DFT results

r²SCAN gives the (001) surface of LuCo2Si2 (space group I4/mmm) an adsorption energy of intact NH3 (r²SCAN) of -0.98 eV.
r²SCAN predicts that the (110) surface of Th3Cu4Sn4 (space group Immm) has an adsorption energy of intact NH3 (r²SCAN) of -1.11 eV.
r²SCAN gives Tm3Cu4Sn4(20-1) (space group C2/m, #12) an adsorption energy of intact NH3 (r²SCAN) of -1.28 eV.
r²SCAN gives ScCuGe2(001) (space group P4/nmm, #129) an adsorption energy of intact NH3 (r²SCAN) of -1.02 eV.
r²SCAN gives Tm3Cu4Ge4(121) (space group Immm, #71) an adsorption energy of intact NH3 (r²SCAN) of -1.27 eV.
r²SCAN predicts that the (103) surface of PrNi2Si2 (space group I4/mmm) has an adsorption energy of intact NH3 (r²SCAN) of -0.84 eV.